β-silicon nitride, Sc_Si, charge 0, spin 1/2, about Cs symmetry by PBEsol on HSE06 geometries → spin population summed over all N atoms 1.00 electrons, spin population summed over all Sc atoms 0.00 electrons, spin population summed over all Si atoms 0.01 electrons